DFT results

Task: estimate the rev-vdW-DF2 result for Si(CH3)3(OC(CH3)(CHC(CH3)(O))) adsorbed on Mo(110).
Answer: smallest bond length between C of the adsorbate and Mo of the surface 2.21 Å, smallest bond length between O of the adsorbate and Mo of the surface 2.11 Å, r_max(C–C), adsorbate-internal bonds 1.52 Å, longest C-O bond length in the adsorbate 1.47 Å, intra-adsorbate O–Si bond length 1.74 Å and longest Si-C bond length in the adsorbate 1.87 Å